Calculated properties

HSE06 predicts that a P vacancy near the interface of Al2O3 on In-terminated InP(001) (1.9 Å into the InP from interface 2, the lower cation-terminated (001) face of InP against Al2O3, at a site bonded to 4 In) (remark: one site in one model; one charge is only metastable; the defect moves or rebonds away from this site; includes a wider rearrangement of the stack; this method missed its lab check) has a position of the vertical 0 → +1 level above the top of the valence band of InP of 1.39 eV, a relaxation energy after the vertical transition from charge 0 to +1 of 0.32 eV and a ΔQ = (Σ mi ΔR_i²)^½ between charge states +1 and 0 of 3.2 amu^½ Å. rev-vdW-DF2 predicts that the decomposition of Ni(PF3)4* to Ni(PF3)3* + PF3* on CH3-covered Ni/Si-terminated NiSi(111) at 3.9 CH3/nm² (lateral cell area: 1.54 nm²) (remark: the barrier may be too high, as the path starts above the reactants' lowest state) has a stretched Ni-P bond length in the TS geometry (bond breaking) of 2.36 Å, a modulus of the imaginary harmonic frequency of the transition structure on a rigid slab of 37 1/cm, a q_Bader(ads) at the TS of -0.28 e and a ΔE_ZPE‡ for the forward reaction of -0.04 eV. r2SCAN gives Au on Si's site next to interstitial Si in diamond cubic Si in Fd-3m (in its lowest form at each charge) a lowest principal value of the defect elastic dipole, q = -1, Fermi energy at the valence-band maximum (expansion positive) of 5.0 eV, an intermediate principal component of the defect elastic dipole in charge state -1, Fermi energy at the valence-band maximum, positive for a defect that expands the host of 5.0 eV and a highest principal component of the elastic dipole tensor, P_max (charge state -1, Fermi level at the valence band maximum, positive for expansion of the host) of 15.2 eV. binary-encounter-Bethe (BEB) theory on G0W0 levels//ωB97X-D3(BJ) predicts that gaseous Ru(C6H6)2 (name: bis(benzene)ruthenium) (remark: not checked against measurements) has an electron-impact ionisation rate coefficient for Maxwellian electrons at kT = 2 eV of 3.1e-15 m³/s, an electron-impact ionisation rate coefficient for Maxwellian electrons at kT = 3 eV of 1.6e-14 m³/s, an electron-impact ionisation rate coefficient for Maxwellian electrons at kT = 5 eV of 7.5e-14 m³/s and an electron-impact ionisation rate coefficient for Maxwellian electrons at kT = 10 eV of 3.1e-13 m³/s. r2SCAN predicts that Mg on Si's site next to Si on C's site in 4H-SiC in P63mc (4H polytype, charge -1, C3v symmetry, local vibrational mode: the 2nd highest of 4, mostly of atoms other than the defect's Mg, 2-fold degenerate, in a phonon gap) (remark: its lab check passed, but had no case like this) has a ²⁴Mg → ²⁶Mg isotope shift of the harmonic frequency (defect Mg atom substituted) of -0.7 1/cm. r2SCAN gives cubic BaO3Sn in Pm-3m, cubic (cubic perovskite, uniaxial tension along [111], lateral stresses relaxed) (remark: past the first instability in r2SCAN) a volume strain εV in tension at ε = 12.5% of 7.3 %, a volume strain εV in tension at ε = 15% of 9.0 %, a volume strain εV in tension at ε = 17.5% of 10.8 %, a volume strain εV in tension at ε = 20% of 12.4 %, a volume strain εV in tension at ε = 22.5% of 14.2 % and a volume strain εV in tension at ε = 25% of 16.2 %. HSE06 predicts that a Ga vacancy with added 3 H near the interface of pseudomorphic Al0.25Ga0.75N on GaN(0001) (4.2 Å into the Al0.25Ga0.75N from interface 1, the Ga face, (0001), of GaN against Al0.25Ga0.75N) (remark: one site in one model; this method missed its lab check) has a thermodynamic charge transition level ε(+1/0) referenced to the GaN valence band maximum of 0.50 eV. RPBE at r2SCAN's lattice predicts that the silicon–vacancy complex (Si_Ga–V_Ga) in ZB AsGa (charge state 0, Cs symmetry) (remark: the ground state's spin is unsure) has a mean Si–As distance over 4 neighbors of the defect Si atom in a 64-site cell with one k-point of 2.401 Å.